Calculated properties

C$_{12}$H$_{18}$CuN$_4$O$_4$ [P2$_1$] by r²SCAN+rVV10 => number of electrons in occupied 2p states per N atom 3.7, occupied N 2p band centre relative to the VBM -5.37 eV, number of electrons in occupied 1s states per H atom 0.6, occupied H 1s band centre relative to the VBM -6.51 eV, number of electrons in occupied 3d states per Cu atom 9.3, occupied Cu 3d band centre relative to the VBM -2.23 eV